Q: What does vdW-DF-cx give for monoclinic AuAgSn4 (P2/m)?
A: The lowest zone-centre optic mode frequency (negative when imaginary) is 35.51 cm⁻¹.

Q: What does PBEsol give for tetragonal ZrW2Mo5 (I4/mmm) (constrained to the TaW2Mo5 lattice)?
A: The lowest zone-centre optic mode frequency (negative when imaginary) is 129.2 cm⁻¹.

Task: estimate the PBEsol result for cubic germanium(IV) selenide (Pa-3).
Answer: lowest zone-centre optic mode frequency (negative when imaginary) 24.16 cm⁻¹

Q: What does PET-OMAD-S (machine-learned potential) give for tetragonal HfSi5Mo2Ru4 (I4/mmm)?
A: The lowest zone-centre optic mode frequency (negative when imaginary) is 98.16 cm⁻¹.